Simulation summary

C46H26Br6N8O12 (#2) by rVV10 (remark: doubtful) => harmonic average of the effective mass of holes over crystal directions 7.760 mₑ
lapieite (CuNiSbS3), under biaxial strain of -0.5% in the (001) plane by r²SCAN => harmonic average of the effective mass of holes over crystal directions 0.857 mₑ, energy relative to the unstrained structure 0.331 meV/atom, mean in-plane normal stress in the tension-positive convention -0.489 GPa
Ag3InP2O8 (#12), under biaxial strain of +3% in the (001) plane by AK13 => harmonic average of the effective mass of holes over crystal directions 2.545 mₑ
CdZrSi2O7 (#5), uniaxial strain ε = -1.5% along [100] by LDA => harmonic average of the effective mass of holes over crystal directions 2.181 mₑ
SeO2Cl2 (#43), at 4 GPa by BLYP+D3(BJ) (remark: doubtful: it relaxed to a cell whose proportions differ from the given one's by over 8%) => harmonic average of the effective mass of holes over crystal directions 2.122 mₑ
CsPo (Pbam) by PBEsol => harmonic average of the effective mass of holes over crystal directions 0.445 mₑ, Hill shear modulus 8.27 GPa, polycrystalline Young's modulus (Hill) 20.63 GPa, Voigt-Reuss-Hill Poisson ratio ν_VRH 0.247, polycrystalline longitudinal sound velocity 1.969 km s⁻¹
Kr (#225) by MN15-L (remark: doubtful) => harmonic average of the effective mass of holes over crystal directions 2.715 mₑ
Pb4MgS2Se3 (#166) by PBEsol (remark: doubtful: the gap is so narrow that the bands may be inverted) => harmonic average of the effective mass of holes over crystal directions 0.117 mₑ
TiSnPt2S8 (#12), uniaxial [001] strain of +1.6%, laterally clamped by GFN1-xTB (tight binding) => harmonic average of the effective mass of holes over crystal directions 0.944 mₑ, energy relative to the unstrained structure 0.916 meV/atom, uniaxial stress (tension positive) 0.985 GPa
Ca6SO2Cl6 (#162) by MGGAC => harmonic average of the effective mass of holes over crystal directions 1.491 mₑ
Lu2Cu2SrPbS6 (#38) by r²SCAN (remark: doubtful) => harmonic average of the effective mass of holes over crystal directions 1.364 mₑ
β-cristobalite SiO2 (#122), shear strain of +2.25% between the [100] and [001] directions by GLLB-SC (remark: doubtful) => harmonic average of the effective mass of holes over crystal directions 2.812 mₑ
AgZnGaS3 (Cm) by mBJ (remark: doubtful) => harmonic average of the effective mass of holes over crystal directions 1.485 mₑ
gamma-Si3N4, uniaxial strain ε = -0.8% along [110] by GFN1-xTB (tight binding) => harmonic average of the effective mass of holes over crystal directions 0.923 mₑ, energy relative to the unstrained structure 0.834 meV/atom, uniaxial stress (tension positive) -3.715 GPa
Pb3ZnSe3Te (#25) by PBEsol (remark: doubtful: the gap is so narrow that the bands may be inverted) => harmonic average of the effective mass of holes over crystal directions 0.493 mₑ
CaZn7O8 (#156) by r²SCAN => harmonic average of the effective mass of holes over crystal directions 0.733 mₑ
Sr2MgO2I2 (#12) by r2SCAN-L => harmonic average of the effective mass of holes over crystal directions 1.362 mₑ
CaB2F8 (#164) by mBEEF (remark: doubtful) => harmonic average of the effective mass of holes over crystal directions 7.386 mₑ
CsTlCu2Br4 (#23) by r²SCAN => harmonic average of the effective mass of holes over crystal directions 2.649 mₑ
Cs2AgBiBr6 double perovskite, under biaxial strain of +1.2% in the (001) plane by SCAN => harmonic average of the effective mass of holes over crystal directions 0.350 mₑ, energy relative to the unstrained structure 1.303 meV/atom, mean in-plane normal stress in the tension-positive convention 0.537 GPa
C2H6Cl5TaTe (#36) by r2SCAN+D3(BJ) => harmonic average of the effective mass of holes over crystal directions 1.798 mₑ
C4H4Cl2HgN2O (#14), at 6 GPa by SCAN+rVV10 => harmonic average of the effective mass of holes over crystal directions 4.515 mₑ
K4ThSe4 (#12) by HSE06 (remark: doubtful) => harmonic average of the effective mass of holes over crystal directions 1.352 mₑ
CaSbS3 (#148) by r2SCAN+D3(BJ) => harmonic average of the effective mass of holes over crystal directions 1.849 mₑ